First-principles data

* Fe4Co5 in #139: EAM (force field) (remark: without LO-TO splitting) highest optical phonon frequency at Γ 266 1/cm